{"compound": "amorphous In-Zn mixed oxide with a molar In-to-Zn ratio of 1:2", "system": "O atom (of a hydroxyl; neighbours Zn at 1.99 Å (which has 4 O), Zn at 2.03 Å (4 O), Zn at 2.12 Å (6 O); H at 0.986 Å; 0.99 Å from the defect) at interstitial H (charge +1; as a hydroxyl; nearest metals Zn at 2.3 Å, Zn at 2.4 Å, In at 2.5 Å, Zn at 2.5 Å and Zn at 2.6 Å), 1 eV line broadening, absolute energy scale set by the measured peak of ZnO", "method": "LAK with a full core hole on r2SCAN geometries", "remark": "such values missed their lab check; a learned potential made the glass", "oxygen K-edge photoabsorption onset (defined by σ reaching 0.25 Mb) [eV]": 533.65, "O K-edge absorption centroid position in the 528–548 eV window [eV]": 539.62, "energy position E_max of the only O K-edge XAS maximum [eV]": 539.1}
{"compound": "BN", "space_group": "F-43m", "system": "Ni on B's site, charge -1, spin 1, about Cs symmetry, nucleus: Ni with 4 N at 1.81 to 1.82 Å, part of the defect and with the most spin", "method": "r2SCAN on HSE06 geometries", "remark": "transition-metal guests' couplings missed their lab check; much of the isotropic part may be the PAW potential's error; the orbital term is left out, and may be large", "⁶¹Ni isotropic hyperfine coupling constant a_iso [MHz]": 33.7}
{"compound": "beta-gallium(III) oxide", "system": "defect pair of a substitutional nitrogen impurity at the oxygen site and hydrogen in an interstitial position, 3-fold Ga-coordinated O site, mean distance 1.91 Å, total magnetic moment 1 μB for q = +3 and 0 μB for q = +2, metastable configuration for q = +2", "method": "DFT-r2SCAN", "remark": "the pair isn't bound at some charges; such energies were too low in their lab check", "vertical PL energy, conduction band electron captured by the defect at q = +3 [eV]": 0.62}
{"compound": "pristine monoclinic ZrO2(-111)", "system": "etch step *ZrBr + HBr(g) → *ZrBr-Br + H (on 1 O), where Br is shared with Zr (HBr splitting its H-Br bond; once the site has reacted with 1 HBr), surface unit cell of 1.33 nm²", "method": "rev-vdW-DF2//r2SCAN+rVV10", "remark": "not checked against measurements", "adsorption energy before reaction (negative if bound) [eV]": -0.64}
{"compound": "O vacancy with extra NH, near the a-Al2O3/a-InGaZnO4 interface", "system": "5.1 Å from interface 1 on the amorphous Al2O3 side", "method": "DFT-HSE06", "remark": "one site in one model; a metastable level; the passivant doesn't stay bonded at the defect; this method missed its lab check", "(+2/+1) charge transition level above the VBM of amorphous InGaZnO4 [eV]": 1.66}
{"compound": "Si32P4O74 supercell representing PSG with Si/P = 8", "system": "reaction P=O + H2 → P(H)-OH of one molecule with one P=O bond, at one 1.46 Å double bond between the attacked P (bonded to 4 O) and O (bonded to 1 P), selected for its low transition state", "method": "transition-state theory on r2SCAN+rVV10", "remark": "not checked against measurements; the glass is a bond-switching model; other bonds change too; may be several orders of magnitude too high; the highest of 2 saddles; rough, as the saddle's unstable mode wasn't resolved; no tunnelling or back reaction", "lg k at 25 °C (rate constant k in s⁻¹, reactant molecule already beside the bond)": -19.1, "decadic logarithm of the rate in s⁻¹, normalised per bond, with the dissolved molecules in equilibrium with 1 bar of gas at 25 °C": -24.6}
{"compound": "bare monoclinic HfO2(-111)", "system": "band of the antisymmetric Hf-O stretch of O bonded to three Hf and Mo (mixed with the Hf-F stretch of F bonded to Hf and Mo; one mode per cell) at the reacting site after the step MoF6 → MoF5* + F*, 1.3 nm² cell", "method": "r2SCAN+rVV10", "remark": "other bonds also changed, which the equation doesn't show; the product may have lower forms; less sure, as it couples to atoms that were held", "share of the assigned vibration in the band [%]": 67}
{"compound": "reaction Rh(C2H4)2(acac)* → Rh(C2H4)2* + acac* on Rh(111) precovered with 10.2 H per nm²", "system": "1.57 nm² cell, acac: acetylacetonate", "method": "r2SCAN+rVV10//rev-vdW-DF2", "remark": "the same calculation in rev-vdW-DF2 missed its lab check on clean surfaces' barriers; any barrier to entering the layer is left out; the slab's lower magnetic state isn't used", "apparent activation energy relative to the gas-phase reactant [eV]": -2.16}
{"compound": "amorphous In-Zn oxide (In:Zn = 5:1)", "system": "O atom (neighbours Zn at 2.07 Å (which has 4 O), In at 2.16 Å (5 O), In at 2.19 Å (6 O), In at 2.33 Å (6 O)), defect-free, quenched sample 3, 1 eV broadening, energy scale calibrated to ZnO's measured peak", "method": "LAK with a full core hole on r2SCAN geometries", "remark": "not checked against measurements; a learned potential made the glass", "O K-edge absorption intensity at the top of peak 1 of 3 (as a cross section) [Mb]": 0.93, "X-ray absorption cross-section σ at the 2nd of 3 O K-edge peaks [Mb]": 1.02, "photoabsorption cross-section σ at the 3rd of 3 O K-edge peaks [Mb]": 0.75}
{"compound": "hexagonal TaN (tantalum nitride)", "space_group": "P-62m, #189", "system": "substitutional iridium impurity at the tantalum site, most stable of the symmetry-inequivalent sites", "method": "optB86b-vdW on r2SCAN geometries", "remark": "not checked against measurements; may not be converged with the cell's size", "solution energy of Ir relative to bulk Ir and bulk Ta [eV]": 3.83}
{"compound": "protonolysis reaction WH3Cl3(g) + H2(g) → WH4Cl2(g) + HCl(g)", "method": "PBE0-D3(BJ)//ωB97X-D3(BJ)", "remark": "the same calculation in ωB97M-V missed its lab check on transition metals' reaction enthalpies", "H(products) − H(reactants) at 298 K [kJ/mol]": 96.6}
{"compound": "zinc-blende ZnS", "space_group": "F-43m", "system": "Cr migration by the interstitial mechanism, path: the lowest for long-range travel, charge +1", "method": "DFT-r2SCAN", "remark": "not checked against measurements", "migration barrier at a hydrostatic volumetric strain of -1.5% [eV]": 0.577, "migration barrier at a hydrostatic volumetric strain of +1.5% [eV]": 0.514, "Em at -2% biaxial (001) in-plane strain, most favourable orientation [eV]": 0.576, "Em at +2% biaxial (001) in-plane strain, most favourable orientation [eV]": 0.507, "lowest migration barrier over all orientations with uniaxial stress along [110] giving -1% strain [eV]": 0.540, "lowest migration barrier over all orientations with uniaxial stress along [110] giving +1% strain [eV]": 0.524}
{"compound": "Si3H8* → SiH3SiH2SiH2* + H* step on Co/Si-terminated CoSi(100) carrying 3.2 preadsorbed N,N'-dimethylacetamidinate (Me-amd) ligands per nm²", "system": "1.56 nm² cell, Me-amd: N,N'-dimethylacetamidinate", "method": "harmonic transition-state theory on optB88-vdW//rev-vdW-DF2", "remark": "the same calculation in rev-vdW-DF2 missed its lab check on clean surfaces' barriers; the layer has a lower arrangement that the search missed", "log₁₀ of the reaction probability per gas-surface collision at 300 °C, without blocking by the layer": -2.5}
{"compound": "Cl substituting for Cu at the (211) twin boundary in θ-CuAl2", "system": "solute on the Cu site 1.3 Å away from the interface plane, boundary area of 0.74 nm² per solute atom", "method": "DFT-r2SCAN", "remark": "not checked against measurements; may depend strongly on the coverage", "segregation energy from its most stable form, off the lattice sites beside an empty Cu site, in bulk CuAl2 (negative if bound) [eV]": -0.24}
{"compound": "electron-impact fragmentation of NbCl5(C2H4) gas into the anion NbCl5⁻ and the cation C2H4⁺", "method": "B2GP-PLYP-D3(BJ)//ωB97X-D3(BJ)", "remark": "not checked against measurements", "thermochemical threshold at 0 K [eV]": 7.51}
{"compound": "non-crystalline In–Ga–Zn oxide with [In]:[Ga]:[Zn] = 5:1:3", "system": "hydroxyl's H at an O vacancy holding two H (charge +2)", "method": "HSE06 on r2SCAN geometries", "remark": "such values missed their lab check, which had only other elements; a learned potential made the glass; some sites include a lasting rearrangement of the glass", "²H quadrupole coupling e²qQ/h (C_Q), average magnitude over 6 sites [MHz]": 0.218, "²H nuclear quadrupole coupling constant C_Q (absolute value, minimum over 6 sites) [MHz]": 0.144, "largest absolute ²H quadrupole coupling constant C_Q among 6 sites [MHz]": 0.278, "variability (1 SD) in the magnitude of the ²H QCC (C_Q) across 6 sites [MHz]": 0.046, "average absolute quadrupolar coupling constant C_Q of H-2, 3 sites with its O bonded to 3 In [MHz]": 0.206, "absolute ²H quadrupole coupling constant C_Q, averaged over the 3 sites where the attached O is coordinated by 1 In and 2 Zn [MHz]": 0.231}
{"compound": "HCO adsorbed on Mo(110) precovered with 2.3 (EtCp) per nm²", "system": "1.75 nm² cell", "method": "optB88-vdW//rev-vdW-DF2", "remark": "the same calculation in rev-vdW-DF2 missed its lab check on clean surfaces; the clean surface's cell may differ in width", "coverage-induced change in adsorption energy from the clean surface (positive if weaker) [eV]": 0.12}
{"compound": "protonolysis reaction SiBrI3(g) + HI(g) → SiI4(g) + HBr(g)", "method": "CCSD(T)//ωB97X-D3(BJ)", "remark": "the same calculation in ωB97M-V missed its lab check on activation energies; its basis overbinds saddles with such heavy atoms, so the barrier is probably too low", "enthalpy barrier at 298 K with respect to the free reactants on the singlet potential energy surface [kJ/mol]": 172.0}
{"compound": "α-cristobalite SiO2(101) with 4.9 single silanols per nm²", "system": "band of the scissor of CH2 bonded to two C (mixed with the bend of CH bonded to two C and Ru; 2 modes per cell) at the reacting site after the step Ru(chd)(CO)3 → Ru(chd)(CO)2* + CO (chd = 1,3-cyclohexadiene), 1.6 nm² cell", "method": "DFT-PBEsol", "remark": "such values missed their lab check in r2SCAN+rVV10; the product may have lower forms", "intensity-weighted mean harmonic frequency [cm⁻¹]": 1430}
{"compound": "protonolysis reaction RuHCl(CO)3(g) + H2(g) → RuH2(CO)3(g) + HCl(g)", "method": "collision-limit rate theory on ωB97M-V//ωB97X-D3(BJ)", "remark": "this method missed its lab check on rates; no saddle was found, and the real rate may be far lower", "log10 of an upper limit on the rate constant (cm³ molecule⁻¹ s⁻¹) at 100 °C in the high-pressure limit": -19.1, "log10 of an upper limit on the rate constant (cm³ molecule⁻¹ s⁻¹) at 200 °C in the high-pressure limit": -16.7, "log10 of an upper limit on the rate constant (cm³ molecule⁻¹ s⁻¹) at 300 °C in the high-pressure limit": -15.1, "log10 of an upper limit on the rate constant (cm³ molecule⁻¹ s⁻¹) at 400 °C in the high-pressure limit": -14.0}
{"compound": "MoC", "space_group": "P-6m2", "system": "K migration by the vacancy mechanism, on Mo's site, paired with a vacancy of Mo", "method": "DFT-r2SCAN", "remark": "not checked against measurements; activation energies built on it missed their lab check", "3D migration barrier [eV]": 4.53, "highest transition-state energy among the impurity hops, referenced to the ground-state impurity–vacancy complex [eV]": 4.53}
{"compound": "Ga vacancy near the interface of coherently strained Al0.25Ga0.75N on GaN(0001)", "system": "in GaN, 1.0 Å from interface 1 (GaN (0001), Ga face, against Al0.25Ga0.75N), 4 N neighbours", "method": "DFT-r2SCAN", "remark": "one site in one model; the same calculation in HSE06 missed its lab check", "thermodynamic charge-state transition energy (0/-1) from the valence band top of GaN [eV]": 0.94, "thermodynamic charge-state transition energy (-1/-2) from the valence band top of GaN [eV]": 1.33, "thermodynamic charge-state transition energy (-2/-3) from the valence band top of GaN [eV]": 1.74}
{"compound": "single W adatom on the Ru(0001) surface alloy with 25 at.% Cu in the outermost layer", "method": "transition-state theory on RPBE with r2SCAN+rVV10's prefactor", "remark": "not checked against measurements; the added element's arrangement is assumed", "surface-diffusion hop rate per path, lowest-barrier direction, 25 °C [s⁻¹]": 1.6e-12, "surface-diffusion hop rate per path, lowest-barrier direction, 100 °C [s⁻¹]": 1.2e-07, "surface-diffusion hop rate per path, lowest-barrier direction, 250 °C [s⁻¹]": 0.043, "surface-diffusion hop rate per path, lowest-barrier direction, 400 °C [s⁻¹]": 51}
{"compound": "(10-10) face of AlN with one F adsorbed on each topmost Al site and one H on each topmost N site", "system": "etch step *Al + *NH2 + HBr(g) → *Al-Br + NH3(g) (HBr turning NH2 into NH3; once the site has reacted with 1 HBr), 0.93 nm² supercell", "method": "HSE06-D3(BJ)//r2SCAN+rVV10", "remark": "the reference surface relaxed to a lower form; the saddle covers only a later part of the step", "theoretical energy gap Eg of the thin slab with its surface states at the transition state [eV]": 4.56}
{"compound": "otherwise clean (10-10)-oriented InN surface", "system": "reaction H* + H* → H2(g) (recombinative desorption) at two top atoms that face each other across a trough (In-H and N-H), surface cell area 1.61 nm²", "method": "rev-vdW-DF2//r2SCAN+rVV10", "remark": "not checked against measurements", "overall reaction energy, products separated [eV]": 1.44, "reaction energy ΔE before by-product desorption, products adsorbed [eV]": 1.35, "ΔE_des of the gaseous product [eV]": 0.09}
{"compound": "the transition state for diffusion of S into the Cu(100) surface", "system": "1.7 S atoms/nm², between its most stable site on the surface and that 2.15 to 4.3 Å deep", "method": "rev-vdW-DF2", "remark": "the saddle leads to a state with a displaced host atom", "vertical position of S above the clean surface's outermost atoms [Å]": -3.41, "closest sulfur–copper contact distance [Å]": 2.12, "q_Bader(S) [e]": -0.65}
{"compound": "(CH3)2NNH2 adsorbate on Ir(111) with an existing adlayer of 1.9 C5H4Me per nm²", "system": "1.61 nm² surface supercell", "method": "optB88-vdW//rev-vdW-DF2", "remark": "the same calculation in rev-vdW-DF2 missed its lab check on clean surfaces; the clean surface's cell may differ in width", "coverage-induced change in adsorption energy from the clean surface (positive if weaker) [eV]": 0.39}
{"compound": "amorphous In-Ga oxide (In:Ga = 3:1)", "system": "O atom (bonded to 3 In; 3.92 Å from the defect) at an O vacancy with one H 3.2 Å away (charge -1; as H on metal; the missing O was bonded to 4 In; the metals nearest to the vacant site are In at 1.8 Å, In at 1.8 Å, In at 2.4 Å, In at 3.8 Å and In at 3.8 Å)", "method": "DFT-r2SCAN", "remark": "not checked against measurements; a learned potential made the glass; metals trap two of the electrons, and in HSE06 such forms are almost never as stable as charge +1; without the cell's charged background, about 0.2 eV higher per unit of positive charge; with the core hole its sign may differ", "O 1s BE shift (initial state only) vs. mean O BE of the defect-free film [eV]": -0.68, "initial-state contribution to the O 1s binding energy shift, referenced to the same atom with no defect present [eV]": -0.70}
{"compound": "HfZrO4 (HZO)", "space_group": "Pc, #7", "system": "defect pair of a substitutional fluorine impurity at the oxygen site and a substitutional scandium impurity at the hafnium site, polar orthorhombic phase, Hf and Zr in alternate (001) planes, charge -1, spin 1/2, on the O site with 2 Hf and 1 Zr at a mean 2.11 Å, about C1 symmetry, nucleus: Zr with 7 O at 2.06 to 2.26 Å, 3.52 Å from the atom with the most spin", "method": "PBEsol on HSE06 geometries", "remark": "hardly checked against measurements for such a metal; much of the isotropic part may be the PAW potential's error; the isotropic part is numerically unsure by about 3 MHz; the orbital term is left out, and may be large; the isotropic part lacks core polarization", "a_iso(⁹¹Zr) [MHz]": -11.8}
{"compound": "bare C54-TiSi2(001)", "system": "surface Ti atom (bonded to 6 Si, and to O, Cl and Mo of the adsorbate; 0.1 Å above the adsorbate-free surface's top heavy atom) beside reacted MoOCl4 (split into Cl2Mo (on Si and Ti), O (on Si and Ti) and 2 × Cl (on Ti)), coverage 0.64 per nm²", "method": "PBEsol ΔSCF on r2SCAN+rVV10 geometries", "remark": "its lab check passed, but had no case like this; the thin slab distorts; the surface is metastable, as it has a lower form; its calibration, in a metal, may not carry over; other products may be lower", "Ti 2p3/2 binding energy (referenced to the Fermi level, calibrated to one measured line) [eV]": 454.08}
{"compound": "H diffusion along the coincidence interface of Rh(111) with two sheets of graphene", "system": "13:16 coincidence cell, 13.9° rotation, graphene strained -1.6% and -1.6%", "method": "r2SCAN+rVV10", "remark": "the same calculation in r2SCAN missed its lab check; an idealized interface", "activation energy for migration of interstitial H along [-101] [eV]": 0.20, "activation energy for migration of interstitial H along [1-21] [eV]": 0.20}
{"compound": "single Nb atom on freestanding pristine monolayer 1T-PtS2", "method": "rev-vdW-DF2 on r2SCAN+rVV10 geometries", "remark": "the same calculation in r2SCAN+rVV10 missed its lab check; at its deepest site the atom has taken the place of one Pt, which it pushed off", "depth of the deepest binding site below the free-atom energy (positive if bound) [eV]": 6.91}